First-principles data

gaseous CrO2(NEtMe)2, name: bis(ethylmethylamido)dioxochromium | B2GP-PLYP-D3(BJ)//ωB97X-D3(BJ) (remark: not checked against measurements; the double hybrid and the other functionals disagree; spin-contaminated; an electronic state is unsure) | anion vertical detachment energy: 3.87 eV
gaseous IrCp(vtms)(CO), name: carbonyl(cyclopentadienyl)(vinyltrimethylsilane)iridium | r2SCAN-D4//ωB97X-D3(BJ) (remark: not checked against measurements; the ion is at best metastable) | anion vertical detachment energy: 1.53 eV
gaseous BCl2(hmds), name: (bis(trimethylsilyl)amino)dichloroborane | B2GP-PLYP-D3(BJ)//ωB97X-D3(BJ) (remark: not checked against measurements; the ion is at best metastable) | anion vertical detachment energy: 1.48 eV
gaseous Ge(NH2)(dmamp), name: amido(1-dimethylamino-2-methyl-2-propoxo)germanium | B2GP-PLYP-D3(BJ)//ωB97X-D3(BJ) (remark: not checked against measurements; the ion is at best metastable) | anion vertical detachment energy (the anion is rearranged): 0.56 eV